First-principles data

Crystal, Space group, System, Method, Remark, Formation energy [eV/atom]
rhombohedral MgGe2 (magnesium germanide), R-3m, -, hybrid DFT (HSE06), doubtful: it includes the strain energy of another functional's geometry, -0.02
triclinic Cu2HgSiS2TeSe, P1, -, DFT (LDA), doubtful: it includes the strain energy of another functional's geometry, -0.31
tetragonal Cr-Au compound CrAu3, I4/mmm, -, DFT (r2SCAN), -, -0.10
tetragonal Rh-Pd-Ni-Ga compound RhPdNi2Ga2, P4mm, -, DFT (r2SCAN), -, -0.39
trigonal In2Ga4PSb5, P3m1, -, DFT (r2SCAN), -, -0.18
HfCo4Ga3, I4/mmm, -, mBEEF, doubtful: it includes the strain energy of another functional's geometry, -0.42
orthorhombic BaYLiSSe2, Cmcm, -, SevenNet-l3i5+D3(BJ) (machine-learned potential), -, -1.97
hexagonal Ni-Au compound Ni7Au2, P-62m, -, MACE-MPA-0 (machine-learned potential), -, 0.17
orthorhombic Sc-Ni-Zn compound Sc2Ni2Zn, Immm, -, DFT (LDA), doubtful: it includes the strain energy of another functional's geometry, -0.51
Hf4ZrRh, P4/mmm, -, r²SCAN-L, -, -0.28
trigonal ordered RuSi0.5Ge0.5, P3m1, -, r²SCAN+rVV10, doubtful: it includes the strain energy of another functional's geometry, -0.42
tetragonal titanium digermanide, I4/mmm, -, WC, -, -0.34
monoclinic MnGeTe4, C2/m, -, optB86b-vdW, doubtful: it includes the strain energy of another functional's geometry, -0.09
rhombohedral Cs3MoO3Br3, R3, -, DFT (r2SCAN), -, -2.02
Ba2AgPd3Al4, P-4m2, -, revTPSS, doubtful: it includes the strain energy of another functional's geometry, -0.47
Sr2Y2O5, P4/mmm, -, DFT (r2SCAN), -, -3.26
orthorhombic ZrCrSb (zirconium chromium antimonide), Pnma, -, DFT-PBEsol, -, -0.33
MnNiGe, P63/mmc, -, DFT (LDA), -, -0.21
hexagonal LiAgC2 (lithium silver carbide), P-6m2, -, optPBE-vdW, -, 0.23
orthorhombic Hf-Nb-Al compound Hf2NbAl, Cmcm, -, optPBE-vdW, doubtful: it includes the strain energy of another functional's geometry, -0.22
monoclinic Cs4PtO4 (cesium platinum oxide), C2/m, -, DFT (LDA), doubtful: it includes the strain energy of another functional's geometry, -1.52
triclinic C10H12N4O5Se, P1, -, DFT (LDA), doubtful: it includes the strain energy of another functional's geometry, -0.52
tetragonal W-Ru compound WRu8, I4/mmm, -, BEEF-vdW, -, 0.08
tetragonal NbCo4Ge6 (niobium cobalt germanide), I-42m, -, PET-OMat-S (machine-learned potential), -, -0.15
triclinic indium niobate, P-1, -, DFT-PBEsol, -, -2.26
trigonal NbMoSe4 (niobium molybdenum selenide), P-3m1, -, DFT-PBEsol, doubtful: it includes the strain energy of another functional's geometry, -0.79
orthorhombic Sn3Si6C, Imm2, -, WC, doubtful: it includes the strain energy of another functional's geometry, 0.35
tetragonal Ag4In3SbO4S4, I4mm, -, DFT (r2SCAN), -, -0.71
hexagonal PuIr3B2 (plutonium iridium boride), P6/mmm, -, DFT (r2SCAN), -, -0.69
Ge2SnCl7F, Cm, -, hybrid DFT (HSE06), doubtful: it includes the strain energy of another functional's geometry, -1.01
trigonal ordered CGe0.25Si1.75, P3m1, -, DFT (r2SCAN), -, 0.68
Sc2MnPt9, I4/mmm, I4/mmm order with 67% unlike pairs, DFT-PBEsol, not the ground state, -0.79